Calculated properties

At the r2SCAN+rVV10 with HSE06 band edges level, Ti2C(100) deposited on KCl(100) (remark: this method failed a lab check: a barrier's change between two metals on one substrate) shows an electron barrier of 1.28 eV and a hole barrier of 5.31 eV.